Simulation summary

## AsSe₅ in Cm
r²SCAN+rVV10 results
CIELAB lightness L*: 71
a* value: 1
b*: -5
C*: 5